compound, space group, case, theory, result
ordered GaSe0.75S0.25, "P6_3mc, no. 186", at 6 GPa, rev-vdW-DF2, theoretical min. direct gap 1.040 eV
ordered SrZr0.5Ti0.5O3, "C2/m, no. 12", -, SOGGA11, theoretical min. direct gap 2.620 eV
AgCNSe, "Pnnm, no. 58", -, DD-r2SCANH, theoretical min. direct gap 3.928 eV; median of the energy distribution of optical transitions 8.346 eV
Al3GaInY2P7, "Cm, no. 8", -, GW (G0W0@r2SCAN), theoretical min. direct gap 2.083 eV
Sc2GeO4, "Fd-3m, no. 227", -, optB88-vdW, theoretical min. direct gap 2.624 eV
Ca2PN3, Cmce, -, rSCAN, theoretical min. direct gap 3.096 eV
SnPSe, "Pnna, no. 52", -1% biaxial strain in the (001) plane, N12-SX, theoretical min. direct gap 2.259 eV
C6H8O4, P1, -, HSE06+D3, theoretical min. direct gap 4.942 eV
CdAg2SiSTe3, "Cm, no. 8", -, revPBE0, theoretical min. direct gap 1.876 eV
YBrClI, P-1, -, RS-DDH, theoretical min. direct gap 4.229 eV
La2NSeF, C2/m, -, M06-HF, theoretical min. direct gap 8.101 eV
SiSe2, "P2_1/c, no. 14", -, r2SCAN meta-GGA, theoretical min. direct gap 2.614 eV